Relaxed structures from a DFT study of interstitial Li at the threading edge (a-type) dislocation in SiC (P63mc)

They can include metastable forms and reference structures, such as a clean host or a free molecule. Learned potentials proposed many of the starting structures, and made any amorphous part.

The defect in the dipole's cell (C240LiSi240, charge +1), relaxed in r2SCAN:
481
Lattice="13.9724 -16.1839 0.0157 16.7774 16.1839 -0.0009 0 0 10.0766" pbc="T T T"
Si 3.01 -3.271 0.006
Si 8.903 -3.334 0.009
Si 11.849 -3.201 0.007
Si 9.939 -0.525 0.007
Si 26.505 -0.405 0.013
Si 23.344 -0.29 0.014
Si 4.048 2.108 0.012
Si 7.643 2.097 0.023
Si 9.007 4.91 0.002
Si 16.815 13.045 0.001
Si 13.753 13.077 -0.001
Si 4.806 -0.774 0.077
Si 7.11 -0.805 0.112
Li 19.787 -1.79 1.562
C 5.96 -3.474 1.849
C 18.869 -0.105 1.846
C 19.71 2.601 1.838
C 14.845 -13.966 1.901
C 10.429 -11.253 1.891
C 13.497 -11.275 1.899
C 16.628 -11.312 1.909
C 9 -8.596 1.883
C 12.039 -8.607 1.893
C 15.119 -8.586 1.902
C 18.234 -8.569 1.909
C 21.335 -8.548 1.912
C 7.486 -6.012 1.876
C 10.506 -5.965 1.887
C 13.533 -5.905 1.895
C 16.625 -5.839 1.901
C 19.765 -5.754 1.913
C 22.904 -5.769 1.908
C 8.909 -3.368 1.884
C 3.025 -3.265 1.887
C 11.854 -3.226 1.896
C 14.889 -3.163 1.897
C 24.624 -3.083 1.911
C 18.039 -3.04 1.903
C 21.41 -2.963 1.889
C 7.296 -0.761 1.937
C 4.677 -0.682 1.927
C 1.838 -0.493 1.876
C 10.026 -0.546 1.885
C 12.952 -0.455 1.887
C 15.934 -0.382 1.886
C 26.544 -0.414 1.902
C 29.596 -0.444 1.899
C 23.467 -0.312 1.897
C 4.105 2.098 1.898
C 7.501 2.056 1.905
C 10.768 2.212 1.893
C 13.867 2.302 1.88
C 25.491 2.302 1.885
C 28.516 2.25 1.895
C 16.836 2.41 1.858
C 22.597 2.486 1.855
C 5.818 4.814 1.895
C 8.975 4.883 1.902
C 12.098 4.973 1.89
C 15.149 5.042 1.879
C 24.198 5.027 1.876
C 18.144 5.121 1.868
C 21.181 5.135 1.879
C 22.726 7.646 1.877
C 10.471 7.667 1.894
C 13.561 7.699 1.887
C 16.607 7.723 1.88
C 19.651 7.693 1.877
C 21.202 10.214 1.874
C 18.179 10.331 1.882
C 12.059 10.383 1.89
C 15.139 10.378 1.885
C 16.821 13.031 1.888
C 13.769 13.062 1.89
Si 13.213 -14.86 2.529
Si 11.922 -12.162 2.527
Si 15.018 -12.185 2.526
Si 10.501 -9.493 2.526
Si 13.566 -9.495 2.528
Si 16.669 -9.497 2.529
Si 19.789 -9.516 2.529
Si 9.002 -6.862 2.523
Si 5.949 -6.821 2.522
Si 12.03 -6.84 2.525
Si 15.095 -6.785 2.527
Si 18.209 -6.729 2.532
Si 21.338 -6.701 2.538
Si 4.451 -4.251 2.515
Si 7.455 -4.297 2.515
Si 10.422 -4.216 2.522
Si 13.411 -4.122 2.524
Si 16.511 -4.031 2.528
Si 26.152 -4.014 2.538
Si 5.977 -1.775 2.511
Si 8.724 -1.625 2.521
Si 3.192 -1.505 2.534
Si 11.557 -1.44 2.519
Si 14.527 -1.374 2.511
Si 24.946 -1.306 2.545
Si 28.016 -1.347 2.535
Si 17.583 -1.214 2.503
Si 5.709 0.974 2.472
Si 9.275 1.173 2.505
Si 2.371 1.254 2.507
Si 12.425 1.321 2.511
Si 15.452 1.404 2.503
Si 26.93 1.359 2.531
Si 23.936 1.452 2.539
Si 18.377 1.552 2.476
Si 4.208 3.912 2.503
Si 7.417 3.892 2.502
Si 10.588 4.016 2.511
Si 13.675 4.094 2.511
Si 25.652 4.072 2.525
Si 16.688 4.173 2.505
Si 22.664 4.236 2.53
Si 19.665 4.312 2.522
Si 8.931 6.715 2.518
Si 12.036 6.775 2.517
Si 15.099 6.815 2.516
Si 24.235 6.764 2.522
Si 18.124 6.853 2.518
Si 21.183 6.851 2.522
Si 19.667 9.417 2.52
Si 10.491 9.482 2.521
Si 13.592 9.483 2.518
Si 16.641 9.475 2.519
Si 15.263 12.148 2.52
Si 18.271 12.079 2.521
Si 17.068 14.805 2.518
Si 22.998 -3.959 2.556
Si 19.724 -3.947 2.583
Si 22.034 -1.29 2.68
Si 21.112 1.864 2.657
C 5.957 -1.864 4.327
C 13.262 -14.865 4.428
C 11.944 -12.17 4.422
C 15.037 -12.187 4.426
C 10.509 -9.503 4.416
C 13.576 -9.5 4.423
C 16.677 -9.496 4.431
C 19.792 -9.525 4.438
C 9.004 -6.874 4.406
C 12.031 -6.851 4.416
C 5.945 -6.832 4.401
C 15.094 -6.791 4.426
C 18.218 -6.72 4.438
C 21.331 -6.699 4.443
C 4.445 -4.28 4.387
C 7.456 -4.329 4.391
C 10.418 -4.242 4.405
C 13.391 -4.135 4.418
C 16.496 -4.04 4.43
C 26.171 -4.021 4.436
C 8.752 -1.703 4.401
C 3.236 -1.526 4.408
C 11.521 -1.468 4.413
C 14.492 -1.401 4.408
C 28.071 -1.359 4.428
C 17.585 -1.297 4.391
C 22.02 -1.306 4.413
C 25 -1.309 4.431
C 5.656 1.057 4.417
C 9.253 1.174 4.422
C 2.409 1.259 4.418
C 12.376 1.309 4.417
C 26.978 1.347 4.423
C 15.401 1.386 4.408
C 23.977 1.422 4.416
C 18.302 1.584 4.386
C 21.12 1.672 4.386
C 4.212 3.922 4.413
C 7.409 3.865 4.416
C 10.575 4.005 4.415
C 13.657 4.077 4.411
C 25.665 4.059 4.418
C 16.67 4.167 4.401
C 22.673 4.215 4.405
C 19.652 4.288 4.397
C 8.923 6.703 4.421
C 12.033 6.762 4.417
C 15.094 6.806 4.409
C 18.119 6.845 4.4
C 21.178 6.839 4.398
C 24.239 6.758 4.407
C 19.664 9.405 4.398
C 10.494 9.467 4.424
C 13.598 9.475 4.415
C 16.647 9.468 4.406
C 15.288 12.138 4.411
C 18.289 12.069 4.401
C 17.121 14.789 4.413
C 22.992 -3.987 4.461
C 19.737 -3.849 4.461
Si 14.878 -13.972 5.05
Si 10.443 -11.263 5.047
Si 13.512 -11.283 5.046
Si 16.635 -11.318 5.043
Si 9.002 -8.604 5.044
Si 12.042 -8.617 5.045
Si 15.119 -8.597 5.045
Si 18.235 -8.582 5.049
Si 7.481 -6.031 5.042
Si 10.498 -5.982 5.044
Si 13.52 -5.918 5.045
Si 16.611 -5.855 5.047
Si 5.954 -3.522 5.046
Si 8.896 -3.425 5.048
Si 3.05 -3.281 5.035
Si 11.819 -3.243 5.042
Si 14.848 -3.177 5.042
Si 4.792 -0.701 5.003
Si 12.882 -0.466 5.046
Si 15.844 -0.369 5.046
Si 23.525 -0.338 5.041
Si 7.487 2.012 5.039
Si 4.105 2.11 5.024
Si 10.739 2.207 5.038
Si 13.824 2.292 5.039
Si 16.784 2.423 5.041
Si 22.597 2.459 5.034
Si 19.725 2.558 5.031
Si 5.817 4.799 5.033
Si 8.964 4.859 5.029
Si 12.086 4.961 5.034
Si 15.136 5.037 5.035
Si 24.204 5.023 5.045
Si 18.141 5.116 5.038
Si 21.178 5.118 5.031
Si 10.474 7.649 5.036
Si 22.721 7.637 5.04
Si 13.563 7.691 5.036
Si 16.61 7.718 5.036
Si 19.65 7.686 5.037
Si 21.199 10.201 5.039
Si 18.189 10.324 5.036
Si 12.075 10.375 5.039
Si 15.155 10.372 5.038
Si 16.856 13.023 5.037
Si 13.808 13.056 5.037
Si 21.333 -8.564 5.052
Si 19.766 -5.758 5.059
Si 22.921 -5.795 5.058
Si 17.998 -3.068 5.051
Si 24.66 -3.086 5.053
Si 21.454 -2.953 5.073
Si 7.268 -1.027 5.099
Si 9.953 -0.563 5.063
Si 1.917 -0.503 5.058
Si 29.664 -0.453 5.056
Si 26.616 -0.422 5.051
Si 18.648 -0.046 5.102
Si 28.554 2.241 5.05
Si 25.524 2.289 5.051
C 14.866 -13.967 6.943
C 13.504 -11.271 6.936
C 16.627 -11.308 6.938
C 10.439 -11.248 6.932
C 9.007 -8.58 6.924
C 12.041 -8.597 6.932
C 15.118 -8.586 6.938
C 18.235 -8.578 6.948
C 7.486 -5.999 6.916
C 10.497 -5.948 6.925
C 13.524 -5.897 6.934
C 16.617 -5.846 6.943
C 5.954 -3.499 6.907
C 8.871 -3.352 6.914
C 3.042 -3.279 6.904
C 11.815 -3.219 6.926
C 14.862 -3.162 6.932
C 18.01 -3.063 6.947
C 24.606 -3.068 6.949
C 5.132 -0.784 6.876
C 6.77 -0.81 6.889
C 9.8 -0.55 6.94
C 2.038 -0.508 6.94
C 12.86 -0.464 6.931
C 29.682 -0.45 6.944
C 15.893 -0.403 6.921
C 26.606 -0.419 6.942
C 18.936 -0.298 6.884
C 23.56 -0.336 6.921
C 4.106 2.114 6.928
C 7.579 2.088 6.937
C 10.787 2.229 6.933
C 28.542 2.248 6.939
C 13.865 2.299 6.929
C 25.518 2.301 6.935
C 16.853 2.384 6.919
C 22.627 2.545 6.898
C 19.733 2.592 6.891
C 5.828 4.794 6.934
C 8.991 4.897 6.925
C 12.105 4.985 6.926
C 15.158 5.04 6.921
C 18.153 5.128 6.914
C 24.207 5.054 6.922
C 21.18 5.177 6.899
C 10.47 7.677 6.932
C 13.565 7.706 6.926
C 16.612 7.731 6.919
C 19.647 7.713 6.911
C 22.725 7.671 6.915
C 21.198 10.224 6.912
C 18.183 10.34 6.915
C 12.057 10.395 6.932
C 15.147 10.387 6.924
C 16.85 13.034 6.92
C 13.783 13.066 6.926
C 21.333 -8.554 6.951
C 19.755 -5.749 6.954
C 22.886 -5.749 6.957
C 21.319 -2.883 6.972
Si 4.58 -2.493 7.546
Si 22.33 0.844 7.539
Si 20.116 0.915 7.525
Si 21.194 3.486 7.545
Si 16.52 -13.112 7.571
Si 13.357 -13.049 7.57
Si 11.99 -10.369 7.566
Si 15.082 -10.391 7.567
Si 18.226 -10.436 7.569
Si 8.965 -10.314 7.566
Si 7.491 -7.713 7.563
Si 10.522 -7.704 7.565
Si 13.567 -7.691 7.565
Si 16.662 -7.673 7.567
Si 19.777 -7.622 7.571
Si 5.958 -5.182 7.563
Si 8.963 -5.097 7.567
Si 11.967 -5.005 7.563
Si 15.023 -4.965 7.563
Si 18.137 -4.891 7.562
Si 24.494 -4.87 7.569
Si 21.32 -4.79 7.568
Si 7.342 -2.548 7.569
Si 10.243 -2.331 7.564
Si 13.251 -2.254 7.56
Si 16.325 -2.193 7.558
Si 26.264 -2.191 7.569
Si 19.522 -2.066 7.555
Si 23.091 -2.081 7.565
Si 3.757 0.34 7.568
Si 8.082 0.336 7.587
Si 0.563 0.446 7.562
Si 11.221 0.454 7.568
Si 14.271 0.524 7.565
Si 25.165 0.538 7.57
Si 28.214 0.48 7.573
Si 17.256 0.631 7.556
Si 5.835 2.924 7.571
Si 9.117 3.09 7.558
Si 12.266 3.196 7.559
Si 27.074 3.173 7.569
Si 15.303 3.271 7.559
Si 24.129 3.324 7.561
Si 18.246 3.403 7.553
Si 7.386 5.768 7.556
Si 10.516 5.858 7.555
Si 13.607 5.922 7.556
Si 16.636 5.983 7.556
Si 19.658 6 7.557
Si 22.716 5.959 7.56
Si 21.19 8.513 7.558
Si 8.906 8.585 7.559
Si 12.021 8.596 7.557
Si 15.096 8.617 7.556
Si 18.142 8.598 7.556
Si 19.73 11.161 7.556
Si 13.637 11.287 7.556
Si 16.706 11.266 7.556
Si 18.426 13.903 7.556
Si 15.385 13.962 7.555
C 8.953 -10.31 9.447
C 7.494 -7.697 9.442
C 5.963 -5.152 9.434
C 8.982 -5.079 9.449
C 4.524 -2.478 9.429
C 7.401 -2.505 9.435
C 3.567 0.369 9.436
C 8.282 0.376 9.442
C 11.335 0.476 9.449
C 17.403 0.635 9.418
C 20.39 0.913 9.413
C 22.026 0.852 9.433
C 15.347 3.284 9.439
C 24.094 3.323 9.434
C 18.284 3.401 9.42
C 21.201 3.536 9.412
C 13.621 5.933 9.449
C 16.648 5.986 9.44
C 19.662 6.015 9.436
C 22.72 5.977 9.437
C 21.195 8.524 9.44
C 15.093 8.624 9.448
C 18.138 8.604 9.443
C 19.716 11.167 9.445
C 16.688 11.275 9.449
C 18.375 13.915 9.447
C 14.435 -15.725 9.461
C 16.491 -13.101 9.474
C 13.319 -13.038 9.464
C 11.976 -10.361 9.458
C 15.071 -10.381 9.468
C 18.227 -10.432 9.476
C 10.524 -7.695 9.452
C 13.57 -7.678 9.462
C 16.667 -7.662 9.469
C 19.777 -7.604 9.478
C 11.986 -4.987 9.457
C 15.044 -4.948 9.462
C 18.151 -4.874 9.467
C 24.479 -4.862 9.472
C 21.321 -4.79 9.474
C 10.298 -2.305 9.453
C 13.307 -2.236 9.458
C 16.378 -2.174 9.461
C 26.213 -2.186 9.471
C 23.04 -2.09 9.472
C 19.564 -2.035 9.494
C 14.373 0.537 9.451
C 25.029 0.548 9.466
C 28.126 0.489 9.465
C 5.841 2.886 9.468
C 9.152 3.108 9.465
C 12.31 3.211 9.454
C 27.034 3.183 9.455
C 7.387 5.774 9.463
C 10.528 5.87 9.459
C 8.906 8.594 9.462
C 12.018 8.605 9.455
C 13.617 11.295 9.452
C 15.335 13.969 9.45
Si 21.378 -2.944 10.041
Si 14.815 -13.962 10.088
Si 13.483 -11.265 10.086
Si 16.609 -11.304 10.089
Si 10.419 -11.239 10.084
Si 8.998 -8.573 10.082
Si 12.035 -8.59 10.083
Si 15.111 -8.58 10.085
Si 18.231 -8.576 10.086
Si 21.335 -8.549 10.09
Si 7.486 -5.977 10.081
Si 10.504 -5.94 10.082
Si 13.531 -5.887 10.081
Si 16.622 -5.84 10.081
Si 19.755 -5.751 10.083
Si 22.896 -5.752 10.085
Si 5.955 -3.436 10.064
Si 14.891 -3.146 10.08
Si 18.02 -3.056 10.062
Si 24.592 -3.058 10.088
Si 1.906 -0.497 10.07
Si 12.945 -0.444 10.08
Si 15.991 -0.375 10.074
Si 29.598 -0.44 10.09
Si 19.075 -0.16 10.082
Si 10.84 2.242 10.079
Si 13.919 2.316 10.072
Si 25.463 2.315 10.082
Si 28.491 2.256 10.086
Si 16.909 2.405 10.06
Si 22.562 2.533 10.061
Si 19.81 2.593 10.052
Si 5.827 4.792 10.073
Si 12.125 4.997 10.075
Si 15.177 5.055 10.071
Si 18.177 5.132 10.07
Si 24.188 5.054 10.076
Si 21.187 5.2 10.082
Si 10.479 7.684 10.075
Si 13.57 7.716 10.074
Si 16.616 7.736 10.075
Si 19.652 7.728 10.078
Si 22.73 7.684 10.078
Si 21.203 10.245 10.078
Si 18.174 10.345 10.077
Si 12.052 10.402 10.073
Si 15.137 10.394 10.075

The defect in the dipole's cell (C240LiSi240, charge +1), relaxed in r2SCAN:
481
Lattice="13.9724 -16.1839 0.0157 16.7774 16.1839 -0.0009 0 0 10.0766" pbc="T T T"
Si 3.009 -3.27 0.007
Si 8.904 -3.332 0.008
Si 9.943 -0.526 0.005
Si 26.51 -0.409 0.014
Si 4.048 2.109 0.011
Si 7.645 2.097 0.022
Si 25.467 2.319 0.012
Si 21.185 5.203 0.011
Si 16.813 13.045 0.001
Si 13.75 13.076 -0.001
Si 4.807 -0.773 0.077
Si 7.112 -0.803 0.111
Li 21.076 0.127 1.04
C 5.959 -3.473 1.85
C 18.945 -0.122 1.832
C 19.713 2.611 1.847
C 14.843 -13.966 1.901
C 10.428 -11.253 1.892
C 13.496 -11.275 1.899
C 16.628 -11.311 1.908
C 9.002 -8.593 1.884
C 12.039 -8.607 1.893
C 15.118 -8.588 1.9
C 18.235 -8.565 1.906
C 21.333 -8.545 1.909
C 7.486 -6.01 1.877
C 10.507 -5.964 1.886
C 13.533 -5.906 1.893
C 16.622 -5.843 1.896
C 22.905 -5.776 1.905
C 19.763 -5.729 1.911
C 8.91 -3.367 1.883
C 3.024 -3.264 1.888
C 11.854 -3.226 1.893
C 14.888 -3.166 1.892
C 18.028 -3.054 1.896
C 24.619 -3.085 1.91
C 21.401 -2.971 1.897
C 7.299 -0.76 1.936
C 4.677 -0.68 1.927
C 1.836 -0.493 1.876
C 10.032 -0.547 1.884
C 12.966 -0.457 1.885
C 15.972 -0.392 1.884
C 26.53 -0.414 1.903
C 29.59 -0.444 1.9
C 23.422 -0.318 1.895
C 4.104 2.098 1.897
C 7.502 2.056 1.903
C 10.772 2.211 1.891
C 28.512 2.25 1.895
C 13.876 2.298 1.877
C 25.485 2.301 1.89
C 16.848 2.404 1.859
C 22.6 2.497 1.863
C 5.818 4.815 1.893
C 8.976 4.883 1.9
C 12.1 4.971 1.889
C 15.152 5.04 1.879
C 24.203 5.035 1.88
C 18.141 5.126 1.871
C 21.181 5.141 1.885
C 22.726 7.65 1.88
C 10.471 7.664 1.892
C 13.561 7.698 1.886
C 16.606 7.725 1.881
C 19.649 7.696 1.88
C 21.201 10.216 1.875
C 18.177 10.332 1.883
C 12.057 10.383 1.889
C 15.137 10.379 1.886
C 16.818 13.032 1.888
C 13.765 13.062 1.889
Si 13.212 -14.86 2.53
Si 11.922 -12.161 2.528
Si 15.019 -12.184 2.525
Si 10.502 -9.491 2.527
Si 13.567 -9.494 2.527
Si 16.671 -9.493 2.526
Si 19.788 -9.512 2.526
Si 9.003 -6.857 2.524
Si 5.949 -6.816 2.523
Si 12.032 -6.839 2.524
Si 15.096 -6.786 2.524
Si 18.214 -6.715 2.526
Si 21.327 -6.69 2.532
Si 7.456 -4.294 2.516
Si 4.451 -4.248 2.516
Si 10.423 -4.214 2.521
Si 13.412 -4.121 2.521
Si 16.511 -4.034 2.52
Si 26.148 -4.014 2.537
Si 19.723 -3.858 2.542
Si 5.979 -1.772 2.511
Si 8.728 -1.624 2.52
Si 3.192 -1.503 2.534
Si 11.567 -1.441 2.517
Si 14.553 -1.378 2.505
Si 24.924 -1.311 2.545
Si 28.008 -1.349 2.535
Si 17.673 -1.25 2.476
Si 5.71 0.978 2.471
Si 9.279 1.172 2.503
Si 2.37 1.255 2.506
Si 12.433 1.317 2.507
Si 15.466 1.39 2.498
Si 23.93 1.448 2.548
Si 26.927 1.358 2.533
Si 18.39 1.531 2.469
Si 4.208 3.914 2.502
Si 7.418 3.892 2.5
Si 10.59 4.015 2.509
Si 13.677 4.089 2.51
Si 25.653 4.074 2.529
Si 16.689 4.167 2.505
Si 19.658 4.327 2.528
Si 22.671 4.256 2.537
Si 8.929 6.717 2.516
Si 12.036 6.772 2.516
Si 15.098 6.813 2.516
Si 24.238 6.772 2.526
Si 18.121 6.858 2.521
Si 21.182 6.859 2.526
Si 19.666 9.42 2.522
Si 10.488 9.479 2.52
Si 13.589 9.482 2.518
Si 16.639 9.478 2.52
Si 15.26 12.148 2.52
Si 18.27 12.081 2.522
Si 17.065 14.806 2.518
Si 22.988 -3.972 2.55
Si 21.99 -1.362 2.724
Si 21.119 1.967 2.73
C 5.958 -1.862 4.327
C 13.26 -14.865 4.428
C 11.943 -12.17 4.423
C 15.037 -12.187 4.425
C 10.508 -9.502 4.417
C 13.575 -9.501 4.422
C 16.678 -9.495 4.428
C 19.791 -9.525 4.435
C 9.005 -6.871 4.407
C 12.03 -6.851 4.415
C 5.945 -6.829 4.403
C 15.093 -6.793 4.424
C 18.218 -6.718 4.433
C 21.329 -6.697 4.439
C 4.444 -4.278 4.388
C 7.456 -4.326 4.391
C 10.419 -4.241 4.404
C 13.392 -4.136 4.415
C 16.495 -4.043 4.424
C 26.166 -4.02 4.436
C 19.737 -3.835 4.444
C 8.754 -1.702 4.4
C 3.236 -1.525 4.408
C 11.525 -1.469 4.41
C 14.498 -1.406 4.402
C 28.065 -1.359 4.427
C 17.601 -1.308 4.375
C 24.988 -1.308 4.43
C 5.656 1.058 4.416
C 9.256 1.173 4.42
C 2.408 1.259 4.417
C 12.381 1.306 4.413
C 26.976 1.347 4.424
C 15.408 1.381 4.403
C 23.974 1.423 4.424
C 18.316 1.573 4.386
C 21.132 1.697 4.43
C 4.213 3.923 4.412
C 7.409 3.865 4.414
C 10.577 4.004 4.413
C 13.659 4.074 4.41
C 25.665 4.06 4.421
C 16.674 4.162 4.402
C 22.678 4.225 4.413
C 19.651 4.291 4.405
C 8.923 6.704 4.419
C 12.033 6.76 4.415
C 15.095 6.804 4.41
C 18.118 6.846 4.403
C 21.178 6.842 4.402
C 24.241 6.764 4.41
C 19.663 9.407 4.4
C 10.492 9.466 4.423
C 13.597 9.474 4.415
C 16.646 9.469 4.407
C 15.285 12.138 4.411
C 18.288 12.07 4.401
C 17.118 14.79 4.413
C 22.989 -3.989 4.459
C 21.996 -1.297 4.451
Si 14.878 -13.971 5.049
Si 10.445 -11.261 5.048
Si 13.513 -11.282 5.046
Si 16.636 -11.316 5.041
Si 9.005 -8.599 5.046
Si 12.043 -8.615 5.045
Si 15.12 -8.596 5.044
Si 18.236 -8.577 5.045
Si 21.331 -8.56 5.048
Si 7.482 -6.028 5.043
Si 10.5 -5.98 5.043
Si 13.521 -5.918 5.042
Si 16.611 -5.855 5.043
Si 19.765 -5.746 5.045
Si 5.955 -3.519 5.046
Si 8.898 -3.423 5.048
Si 3.049 -3.279 5.035
Si 11.822 -3.244 5.04
Si 14.852 -3.181 5.037
Si 18.003 -3.074 5.039
Si 4.792 -0.699 5.002
Si 12.89 -0.47 5.042
Si 15.855 -0.377 5.033
Si 26.61 -0.424 5.049
Si 23.515 -0.341 5.046
Si 7.49 2.013 5.038
Si 4.106 2.111 5.023
Si 10.743 2.206 5.035
Si 13.829 2.288 5.035
Si 16.79 2.415 5.038
Si 5.817 4.801 5.031
Si 8.965 4.859 5.027
Si 12.088 4.959 5.032
Si 15.137 5.034 5.034
Si 18.138 5.118 5.042
Si 21.178 5.124 5.037
Si 10.472 7.648 5.034
Si 22.722 7.641 5.043
Si 13.562 7.69 5.036
Si 16.608 7.719 5.038
Si 19.648 7.689 5.04
Si 21.199 10.204 5.041
Si 18.187 10.326 5.037
Si 12.071 10.373 5.038
Si 15.152 10.372 5.038
Si 16.853 13.023 5.037
Si 13.804 13.055 5.037
Si 22.916 -5.795 5.057
Si 24.651 -3.09 5.052
Si 21.444 -2.963 5.08
Si 7.27 -1.024 5.098
Si 9.958 -0.564 5.061
Si 1.916 -0.502 5.058
Si 29.661 -0.453 5.056
Si 18.645 -0.061 5.1
Si 28.554 2.241 5.051
Si 25.526 2.29 5.053
Si 22.613 2.476 5.057
Si 19.716 2.564 5.053
Si 24.21 5.032 5.05
C 14.865 -13.967 6.943
C 13.504 -11.271 6.936
C 16.627 -11.308 6.937
C 10.44 -11.247 6.934
C 9.007 -8.578 6.925
C 12.041 -8.597 6.931
C 15.117 -8.587 6.937
C 18.235 -8.578 6.944
C 21.333 -8.554 6.947
C 7.486 -5.998 6.917
C 10.497 -5.947 6.925
C 13.523 -5.898 6.932
C 16.616 -5.848 6.939
C 19.755 -5.746 6.946
C 5.954 -3.498 6.907
C 8.871 -3.351 6.913
C 3.041 -3.278 6.905
C 11.816 -3.22 6.923
C 14.862 -3.165 6.928
C 18.005 -3.07 6.934
C 24.601 -3.069 6.949
C 5.133 -0.783 6.876
C 6.771 -0.808 6.889
C 9.803 -0.551 6.938
C 2.036 -0.508 6.94
C 12.864 -0.467 6.926
C 29.68 -0.451 6.943
C 15.898 -0.409 6.911
C 26.603 -0.42 6.94
C 18.938 -0.304 6.879
C 23.558 -0.336 6.927
C 4.106 2.114 6.927
C 7.581 2.088 6.935
C 10.79 2.227 6.931
C 28.541 2.247 6.939
C 13.869 2.295 6.925
C 25.518 2.303 6.939
C 16.856 2.379 6.918
C 22.631 2.549 6.917
C 19.731 2.591 6.909
C 5.829 4.795 6.932
C 8.992 4.897 6.923
C 12.106 4.983 6.924
C 15.159 5.038 6.921
C 18.152 5.127 6.919
C 24.209 5.058 6.928
C 21.18 5.178 6.905
C 10.47 7.676 6.93
C 13.565 7.705 6.926
C 16.611 7.731 6.92
C 19.646 7.714 6.914
C 22.725 7.672 6.918
C 21.197 10.225 6.914
C 18.182 10.34 6.916
C 12.055 10.394 6.931
C 15.145 10.387 6.924
C 16.848 13.034 6.92
C 13.78 13.066 6.926
C 22.884 -5.749 6.957
C 21.318 -2.891 6.973
Si 4.58 -2.491 7.546
Si 19.518 -2.084 7.543
Si 22.327 0.842 7.531
Si 20.113 0.906 7.52
Si 16.521 -13.111 7.57
Si 13.358 -13.048 7.57
Si 11.992 -10.368 7.567
Si 15.083 -10.39 7.566
Si 18.227 -10.434 7.567
Si 8.968 -10.31 7.568
Si 7.491 -7.71 7.564
Si 10.524 -7.702 7.565
Si 13.568 -7.69 7.564
Si 16.662 -7.673 7.564
Si 19.777 -7.618 7.567
Si 5.958 -5.18 7.564
Si 8.964 -5.095 7.567
Si 11.969 -5.005 7.561
Si 15.024 -4.967 7.56
Si 18.136 -4.892 7.559
Si 24.49 -4.872 7.569
Si 21.315 -4.79 7.574
Si 7.343 -2.546 7.569
Si 10.246 -2.331 7.562
Si 13.254 -2.257 7.557
Si 16.328 -2.201 7.554
Si 26.258 -2.193 7.568
Si 23.08 -2.09 7.566
Si 3.757 0.341 7.567
Si 8.085 0.336 7.585
Si 0.562 0.446 7.561
Si 11.225 0.452 7.566
Si 14.276 0.519 7.56
Si 25.166 0.538 7.566
Si 28.213 0.48 7.572
Si 17.256 0.623 7.55
Si 5.836 2.925 7.569
Si 9.119 3.09 7.556
Si 12.269 3.193 7.556
Si 27.076 3.174 7.571
Si 15.305 3.268 7.558
Si 24.135 3.33 7.569
Si 18.24 3.402 7.561
Si 21.193 3.489 7.552
Si 7.386 5.769 7.553
Si 10.517 5.857 7.554
Si 13.607 5.921 7.555
Si 16.634 5.984 7.558
Si 19.656 6.002 7.56
Si 22.717 5.962 7.564
Si 21.189 8.515 7.561
Si 8.905 8.585 7.557
Si 12.019 8.594 7.556
Si 15.094 8.617 7.557
Si 18.14 8.599 7.557
Si 19.728 11.163 7.557
Si 13.634 11.286 7.556
Si 16.704 11.266 7.556
Si 18.424 13.904 7.556
Si 15.382 13.961 7.555
C 8.955 -10.307 9.45
C 7.493 -7.696 9.444
C 5.962 -5.151 9.435
C 8.982 -5.078 9.449
C 4.523 -2.477 9.429
C 7.401 -2.504 9.434
C 3.566 0.369 9.435
C 8.285 0.376 9.441
C 11.339 0.475 9.446
C 14.377 0.534 9.447
C 17.401 0.623 9.413
C 20.359 0.904 9.409
C 22.037 0.857 9.431
C 15.351 3.28 9.438
C 24.097 3.328 9.442
C 18.28 3.401 9.426
C 21.196 3.535 9.419
C 13.622 5.931 9.448
C 16.647 5.986 9.441
C 19.66 6.016 9.44
C 22.719 5.977 9.442
C 21.194 8.525 9.442
C 15.092 8.624 9.449
C 18.137 8.604 9.445
C 19.714 11.167 9.446
C 16.686 11.275 9.45
C 18.373 13.915 9.447
C 14.433 -15.725 9.461
C 16.49 -13.101 9.473
C 13.318 -13.039 9.464
C 11.976 -10.36 9.459
C 15.071 -10.382 9.467
C 18.227 -10.432 9.473
C 10.525 -7.694 9.452
C 13.57 -7.679 9.46
C 16.666 -7.664 9.466
C 19.776 -7.603 9.474
C 22.877 -7.589 9.475
C 11.986 -4.987 9.456
C 15.043 -4.951 9.458
C 18.15 -4.875 9.463
C 24.476 -4.863 9.471
C 21.314 -4.781 9.478
C 10.299 -2.306 9.451
C 13.309 -2.238 9.454
C 16.382 -2.179 9.456
C 26.208 -2.186 9.47
C 23.032 -2.089 9.472
C 19.56 -2.048 9.465
C 28.125 0.489 9.465
C 25.036 0.552 9.465
C 5.841 2.885 9.467
C 9.155 3.107 9.463
C 12.313 3.209 9.452
C 27.033 3.184 9.458
C 7.388 5.774 9.46
C 10.529 5.87 9.457
C 12.017 8.604 9.454
C 13.615 11.295 9.452
C 15.332 13.969 9.45
Si 14.815 -13.962 10.088
Si 13.484 -11.264 10.086
Si 16.611 -11.303 10.088
Si 10.421 -11.236 10.086
Si 9 -8.569 10.083
Si 12.036 -8.589 10.083
Si 15.112 -8.58 10.083
Si 18.233 -8.574 10.084
Si 21.332 -8.547 10.088
Si 7.486 -5.975 10.082
Si 10.505 -5.938 10.082
Si 13.533 -5.887 10.08
Si 16.623 -5.839 10.078
Si 19.752 -5.748 10.088
Si 22.887 -5.748 10.084
Si 5.955 -3.434 10.065
Si 11.852 -3.201 10.082
Si 14.895 -3.149 10.077
Si 18.034 -3.057 10.075
Si 24.583 -3.063 10.088
Si 21.328 -2.924 10.07
Si 1.905 -0.496 10.07
Si 12.95 -0.448 10.077
Si 15.989 -0.387 10.075
Si 29.598 -0.441 10.09
Si 23.388 -0.308 10.071
Si 19.027 -0.25 10.069
Si 10.843 2.24 10.077
Si 13.921 2.311 10.07
Si 28.492 2.256 10.087
Si 16.909 2.396 10.062
Si 19.802 2.596 10.057
Si 22.565 2.55 10.065
Si 5.828 4.793 10.071
Si 9.007 4.91 10.077
Si 12.125 4.995 10.073
Si 15.176 5.052 10.071
Si 18.174 5.135 10.073
Si 24.191 5.061 10.08
Si 10.476 7.684 10.073
Si 13.568 7.715 10.073
Si 16.614 7.737 10.076
Si 19.65 7.73 10.08
Si 22.729 7.687 10.081
Si 21.202 10.247 10.079
Si 18.172 10.346 10.078
Si 12.048 10.401 10.073
Si 15.135 10.395 10.075
